DFT results

| Crystal | Space group | System | Functional | Largest spin moment on one atom [μB] |
|---|---|---|---|---|
| CeZn5 | #191 | ε_biax = +2.4% in the (11-20) plane | RPBE+D3 | 0.718 |